crystal, symmetry, experiment, theory, incompressibility [GPa]
Co2 Pd1 Si6, No. 164, -, PET-OMat-S (machine-learned potential), 140
α-tungstic oxide, No. 129, WO3 (P21/c): bulk modulus 27 GPa, GGA-PBE, 156
BaMg2Bi2, P-3m1, -, GGA-PBEsol, 35
full-Heusler LiPd₂Si, -, -, AM05, 159